Sr3Au4Zn2In2 (P-3m1) by r2SCAN => optical absorption per unit volume of a small spherical particle in water between 400 and 700 nm 22 μm²/μm³, optical absorption per unit volume of a small spherical particle in water between 700 and 1350 nm 7.2 μm²/μm³
orthorhombic CaCu10Ag (No. 47) by r2SCAN => optical absorption per unit volume of a small spherical particle in water between 400 and 700 nm 22 μm²/μm³, optical absorption per unit volume of a small spherical particle in water between 700 and 1350 nm 4.4 μm²/μm³
rhombohedral BaSr2Zn9 (No. 166) by r2SCAN => optical absorption per unit volume of a small spherical particle in water between 400 and 700 nm 21 μm²/μm³, optical absorption per unit volume of a small spherical particle in water between 700 and 1350 nm 2.9 μm²/μm³
tetragonal Y2Pd3ZnSn4 (No. 115) by r2SCAN => optical absorption per unit volume of a small spherical particle in water between 400 and 700 nm 17 μm²/μm³, optical absorption per unit volume of a small spherical particle in water between 700 and 1350 nm 7.4 μm²/μm³